ωB97X-D3(BJ) predicts that the reactant complex of the gas-phase ligand exchange HfH2F2 + BH3 → HfH3F + BH2F (singlet) has an interatomic distance R(Hf-F) for the bond cleaved during the reaction of 1.90 angstrom, a Hf–F Mayer BO (bond cleaved in the reaction) of 1.03, an interatomic distance R(B-H) for the bond cleaved during the reaction of 1.26 angstrom, a B–H Mayer BO (bond cleaved in the reaction) of 0.68, a Hf-H bond distance (bond that forms during the reaction) of 2.12 angstrom and a MBO of the Hf–H bond that forms in the reaction of 0.29.